ωB97M-V//r²SCAN+rVV10 predicts that the reaction O-H* + HfCp2Me2 → O-Hf(C5H5)2Me* + CH4 (HfCp2Me2 = bis(cyclopentadienyl)dimethylhafnium) on a-WO3 with 4.1 OH/nm² (W native oxide model) (1.46 nm² cell) (remark: not checked against measurements; one patch of a glass that a learned potential made) has a reaction energy (from the separated reactants to the adsorbed products) of -3.20 eV, a reaction energy (from the separated reactants to the separated products) of -2.95 eV and a desorption energy of the gaseous product of 0.26 eV.
RPBE//r²SCAN+rVV10 gives the reaction O-H* + HfCpCl3 → O-HfCl3* + CpH (HfCpCl3 = trichloro(cyclopentadienyl)hafnium) on TiN(111) ending in a complete oxygen layer at the would-be nitrogen sites, with every third O atom bonded to H (0.93 nm² cell) (remark: not checked against measurements) a reaction energy (from the separated reactants to the adsorbed products) of -0.06 eV, a reaction energy (from the separated reactants to the separated products) of -0.29 eV and a desorption energy of the gaseous product of -0.23 eV.
optB88-vdW//rev-vdW-DF2 predicts that the reaction Ru(tmm)(CO)* → Ru(tmm)* + CO* on Ru(10-15) (tmm: trimethylenemethane) (remark: this method puts whole depositions too far uphill) has a reaction energy (each species adsorbed separately) of 0.09 eV.
RPBE//r²SCAN+rVV10 predicts that the etch step (*O)3Si(CH3) + H2O(g) → (*O)2Si(CH3)(OH) + *OH (H2O breaking the Si-O back bond) on amorphous SiO2 with a surface Si-CH3 density of 4.1 nm⁻² (at the Si that starts bonded to O at 1.61, O at 1.64, O at 1.66 and C at 1.84 Å, whose 1.66 Å bond breaks, 1.45 nm² cell) (remark: not checked against measurements; may include the release of crowding strain; one patch of a glass that a learned potential made; one site of one small amorphous model) has a reaction energy (from the separated reactants to the product) of -1.06 eV.
r²SCAN+rVV10//rev-vdW-DF2 gives the elementary step CH3N(C)CH2* + * → CH3N(C)CH* + H* on Ni(111) (remark: not checked against measurements) a reaction energy (each species adsorbed separately) of 0.13 eV.
rev-vdW-DF2 gives the reaction cyclo[CCCHCHCH]* → CHCHCHCC* on Al-terminated RuAl(100) (remark: not checked against measurements) a reaction energy (each species adsorbed separately) of 1.35 eV.
rev-vdW-DF2//r²SCAN+rVV10 predicts that the etch step HCl(g) → Cl (on 1 Ti) + H (on 1 O) (HCl splitting its H-Cl bond, starting over Ti and O) on bare rutile-phase TiO2(110) slab (1.15 nm² cell) (remark: not checked against measurements; sensitive to the slab's thickness) has a reaction energy (from the separated reactants to the product) of -1.33 eV.
r²SCAN+rVV10//rev-vdW-DF2 predicts that the elementary step CH3C(CH2)CH3* + O* → CH3C(CH2)CH2* + OH* on Mo(110) (remark: not checked against measurements) has a reaction energy (each species adsorbed separately) of 0.15 eV.
optB88-vdW//r²SCAN+rVV10 predicts that the reaction O-H* + Ru(chd)(CO)3 → O-Ru(CO)3(chd·H)* (Ru(chd)(CO)3 = tricarbonyl(1,3-cyclohexadiene)ruthenium) on Cu2O(100) model of the Cu native oxide, with 5.6 bridging OH sites per nm² (1.43 nm² cell) (remark: not checked against measurements) has a reaction energy (from the separated reactants to the adsorbed products) of -0.12 eV.
r²SCAN+rVV10 predicts that the reaction RuCpEt(CO)2 → Ru(C5H5)Et(CO)* + CO (RuCpEt(CO)2 = dicarbonyl(cyclopentadienyl)(ethyl)ruthenium) at a full inhibitor layer of acetylacetone (enol) (bound by Hacac + NH2* → C5H7O2* + NH3; 3.4 per nm²), less one molecule per cell, on a-Si3N4 with 4.3 NH2/nm² and 4.3 NH/nm² (1.16 nm² cell) (remark: not checked against measurements; its edge-sharing tetrahedra may be unusually reactive; one patch of a glass that a learned potential made; the slab has a lower form) has a reaction energy (from the separated reactants to the adsorbed products) of 2.17 eV and a reaction energy (from the separated reactants to the separated products) of 2.24 eV.
r²SCAN+rVV10//rev-vdW-DF2 predicts that the reaction C2H5* → CH3* + CH2* on Si-terminated NbSi2(10-12) (remark: not checked against measurements) has a reaction energy (each species adsorbed separately) of -0.28 eV.
optB88-vdW//rev-vdW-DF2 gives SiBrCl3* dissociation into SiCl3* and Br* on the Si-terminated C49-TiSi2(021) surface (a < c < b) (remark: not checked against measurements) a reaction energy (each species adsorbed separately) of -1.27 eV.